Formula; Symmetry; Case; Theory; Remark; Result
rhombohedral copper antimony ditelluride; No. 160; at 6 GPa; WC; -; "DOS near EF (about ±0.2 eV) 0.539 states/eV per atom; avg. Fermi velocity vF 6.900 10⁵ m/s"
tetragonal Cs2AuBiI6 (cesium gold bismuth iodide); No. 123; -; SCAN; doubtful; DOS near EF (about ±0.2 eV) 0.131 states/eV per atom
BaSrRu2O6; P4/mmm; -1.5% biaxial strain in the (100) plane; DFT-PBEsol; doubtful; "DOS near EF (about ±0.2 eV) 0.617 states/eV per atom; highest spin moment of any atom 0.973 μ_B"
titanium diselenide; -; sheet; DFT (r2SCAN); -; DOS near EF (about ±0.2 eV) 0.244 states/eV per atom
cubic silver(III) oxide; No. 224; -; r2SCAN+D3(BJ); -; DOS near EF (about ±0.2 eV) 0.730 states/eV per atom
hexagonal LiTaF3 (lithium tantalum fluoride); No. 194; -; AM05; -; DOS near EF (about ±0.2 eV) 0.903 states/eV per atom
ZrCu; R-3m; on the lattice of TiCu; DFT-PBE; -; "DOS near EF (about ±0.2 eV) 0.839 states/eV per atom; avg. Fermi velocity vF 4.516 10⁵ m/s"
HfRhGe; P-62m; at 2 GPa; DFT-PBEsol; -; DOS near EF (about ±0.2 eV) 0.639 states/eV per atom
Sr2NbTiO6; P4/mmm; -1% uniaxial strain along [001]; optB86b-vdW; -; DOS near EF (about ±0.2 eV) 0.205 states/eV per atom
tetragonal intermetallic Zr2Ni; No. 140; at 4 GPa; AM05; -; DOS near EF (about ±0.2 eV) 0.985 states/eV per atom
rhombohedral Ti4MoN5 (titanium molybdenum nitride); No. 166; -1.5% uniaxial strain parallel to [0001]; DFT (r2SCAN); -; DOS near EF (about ±0.2 eV) 0.414 states/eV per atom
trigonal NbWSe2Te2; No. 156; -; r2SCAN+rVV10; -; DOS near EF (about ±0.2 eV) 0.530 states/eV per atom
In4PSb3; P3m1; +1.6% biaxial strain in the (0001) plane, other dimensions held; vdW-DF2; -; "DOS near EF (about ±0.2 eV) 0.101 states/eV per atom; E_strained − E_unstrained 4.172 meV/atom; half-trace of the in-plane stress tensor (compression negative) 1.064 GPa"
alpha-Zr; P63/mmc; -; DFT (r2SCAN); -; DOS near EF (about ±0.2 eV) 0.845 states/eV per atom
tetragonal intermetallic Cu2ScPd; No. 123; -; DFT-PBEsol; -; "DOS near EF (about ±0.2 eV) 0.839 states/eV per atom; avg. Fermi velocity vF 3.067 10⁵ m/s"
hexagonal Pt6GeSi2; No. 189; +1% isotropic strain within the (0001) plane; AM05; -; DOS near EF (about ±0.2 eV) 0.212 states/eV per atom
hexagonal WMoP2Br2; No. 187; at 2 GPa; DFT-PBEsol; -; DOS near EF (about ±0.2 eV) 0.912 states/eV per atom
orthorhombic intermetallic PdCuSn2; No. 58; -; DFT (LDA); -; DOS near EF (about ±0.2 eV) 0.381 states/eV per atom
monoclinic PtPdGeSi; No. 11; +0.5% isotropic strain within the (100) plane; DFT-PBEsol; -; "DOS near EF (about ±0.2 eV) 0.269 states/eV per atom; E_strained − E_unstrained 0.536 meV/atom; half-trace of the in-plane stress tensor (compression negative) 1.161 GPa"
orthorhombic BaZrGe2 (barium zirconium germanide); No. 31; uniaxial ε_[010] = +2%, ε⊥ = 0; DFT (LDA); -; "DOS near EF (about ±0.2 eV) 0.608 states/eV per atom; E_strained − E_unstrained 3.297 meV/atom; uniaxial stress (tension positive) 2.344 GPa"
NbP; Fm-3m; -; DFT (r2SCAN); -; "DOS near EF (about ±0.2 eV) 0.707 states/eV per atom; avg. Fermi velocity vF 7.276 10⁵ m/s"
tetragonal Zr2Ge2SeS; No. 99; -; DFT-PBEsol; doubtful; DOS near EF (about ±0.2 eV) 0.149 states/eV per atom
TlGaBi2; P4/mmm; -; DFT-PBEsol; -; DOS near EF (about ±0.2 eV) 0.450 states/eV per atom
cubic copper(I) selenide; No. 216; -; DFT-PBEsol; doubtful; DOS near EF (about ±0.2 eV) 0.138 states/eV per atom
Fe3Co3Si2; R3m; +1% biaxial strain in the (0001) plane; BLYP; -; "DOS near EF (about ±0.2 eV) 0.485 states/eV per atom; spin polarisation in the vicinity of the Fermi level -13.02 %; highest spin moment of any atom 2.737 μ_B"
tetragonal HgSnSeTe; No. 123; -; DFT (r2SCAN); -; "DOS near EF (about ±0.2 eV) 0.354 states/eV per atom; avg. Fermi velocity vF 6.894 10⁵ m/s"
orthorhombic TiWO5 (titanium tungsten oxide); No. 38; -; BLYP; -; DOS near EF (about ±0.2 eV) 0.091 states/eV per atom
hexagonal Co2OS; No. 187; at 2.5 GPa; BLYP; doubtful; DOS near EF (about ±0.2 eV) 0.781 states/eV per atom
trigonal V4WCN4; No. 156; at the lattice parameters of Nb4WCN4; DFT-PBEsol; -; DOS near EF (about ±0.2 eV) 0.357 states/eV per atom
rhombohedral CdCoO2 (cadmium cobalt oxide); No. 166; -2.4% isotropic strain within the (11-20) plane; DFT-PBEsol; -; "DOS near EF (about ±0.2 eV) 0.885 states/eV per atom; avg. Fermi velocity vF 0.902 10⁵ m/s; spin polarisation in the vicinity of the Fermi level -97.37 %; highest spin moment of any atom 2.450 μ_B; E_strained − E_unstrained 3.522 meV/atom; half-trace of the in-plane stress tensor (compression negative) -2.330 GPa"
L12 PdCu3; -; -1% isotropic strain within the (111) plane; DFT-PBEsol; -; "DOS near EF (about ±0.2 eV) 0.377 states/eV per atom; avg. Fermi velocity vF 6.313 10⁵ m/s; E_strained − E_unstrained 2.623 meV/atom; half-trace of the in-plane stress tensor (compression negative) -3.352 GPa"
monoclinic intermetallic Cu2PdSn; No. 11; -1% isotropic strain within the (001) plane; DFT-PBEsol; -; "DOS near EF (about ±0.2 eV) 0.358 states/eV per atom; E_strained − E_unstrained 1.605 meV/atom; half-trace of the in-plane stress tensor (compression negative) -1.722 GPa"